When Al3 As1 P2 [C222, No. 21] is calculated with PBEsol, the static dielectric constant ε0 is 11. When half-Heusler TaPtGa (+2% uniaxial strain parallel to [110]) is calculated with PET-OMAD-S (machine-learned potential), the cell volume per atom is 18 Å3/atom. When NaAg4Br5 [I4/mmm] (on the lattice of NaAg4Cl5) is calculated with r²SCAN+D3(BJ)-ATM, the orientationally averaged electronic relative permittivity εr,∞ is 5.087, the polarization-averaged long-wavelength refractive index is 2.255 and the linear birefringence (e-ray index minus o-ray index) is -0.035. We ran PBEsol on vanadium mononitride [I4/mmm, No. 139] (cell parameters taken from FeN) and found that its electronic density of states near the Fermi level (within about 0.4 eV) is 0.764 states/eV per atom and its highest phonon frequency at q = 0 for the cell used in the calculation is 595.8 cm^-1. When S2 Se2 W1 Zr1 [P3m1, No. 156] is calculated with r²SCAN+D3(BJ) (remark: without LO-TO splitting), the maximum zone-center phonon frequency (no LO-TO splitting) is 391 cm^-1. We ran HISS on L12 NbRu3 [Pm-3m] and found that its electronic density of states near the Fermi level (within about 0.2 eV) is 0.856 states/eV per atom and its average electron speed at the Fermi level is 6.237 10⁵ m/s. When Cd1 Cl3 Fr1 [Pm-3m, No. 221] is calculated with r2SCAN (remark: without LO-TO splitting), the maximum zone-center phonon frequency (no LO-TO splitting) is 220 cm^-1. We ran r2SCAN on MoPt2-type VNi2 ((001) in-plane biaxial strain of -2.4%, no out-of-plane cell relaxation) and found that its softest optical mode frequency at q = 0 (negative if unstable) is 208.2 cm^-1. We ran PBEsol on La1 O6 Pt1 Sb1 [P312, No. 149] ((0001) in-plane biaxial strain of -0.8%) and found that its static dielectric constant ε0 is 14. We ran r2SCAN on AlSb [P42/mnm] and found that its energy relative to zinc blende is 78.50 meV/atom. When Bi1 La1 Na2 S2 Se2 [P2/m, No. 10] is calculated with SOGGA (remark: doubtful), the average electron effective mass is 0.37 m0. We ran PBEsol on Al1 Be1 In1 S1 Se3 [P1, No. 1] and found that its computed Eg is 1.6 eV. When Ag1 Al3 Ti2 [Cmmm, No. 65] ((010) in-plane biaxial strain of -1.5%) is calculated with TM, the electronic density of states near the Fermi level (within about 0.2 eV) is 0.474 states/eV per atom, the E(ε) − E(0) is 5.392 meV/atom and the average of the two in-plane principal stresses (tension taken as positive) is -3.515 GPa. We ran HSE06 on pirquitasite (silver zinc tin sulfide) [I-4, No. 82] and found that its highest phonon frequency at q = 0 for the cell used in the calculation is 346.4 cm^-1. We ran LDA on Mo1 S2 Se2 Sn1 [P-6m2, No. 187] (remark: without LO-TO splitting) and found that its maximum zone-center phonon frequency (no LO-TO splitting) is 360 cm^-1. We ran DD-r²SCANH on alpha-calcium fluoride ([110], [001] shear strain component = +1.12%) and found that its computed Eg is 12.8 eV. As measured, unstrained CaF2 (Fm-3m) has a band gap of 12.0 eV (approximate value).